At the r2SCAN level, MnCo in Cmmm shows a ΔH_f of -0.11 eV per atom.
At the r2SCAN level, Zn₇(SO₄)₂(OH)₁₀ in P1̄ shows a ΔH_f of -1.40 eV per atom.
At the r²SCAN+rVV10 level, K₄U₃ZrSe₈ in R3̄m shows a ΔH_f of -1.60 eV per atom.
According to r2SCAN, BaCa₃Ag₂ in C2/m has a ΔH_f of -0.17 eV per atom.
At the r2SCAN level, Ba₂Pd₂Ga in Immm shows a ΔH_f of -0.61 eV per atom.
At the r²SCAN+rVV10 level, CoCrSe₂ in Pmm2 shows a ΔH_f of -0.44 eV per atom.
According to r2SCAN, CuFe(NO)(CN)5 in I4mm has a ΔH_f of 0.34 eV per atom.
At the r2SCAN level, Na₂Hg₂IrO₆ in C2/m shows a ΔH_f of -0.93 eV per atom.